Simulation summary

Q: What does r²SCAN+SOC give for Ta5Nb3W8 (Cmm2)?
A: The E_form is -0.05 eV/atom.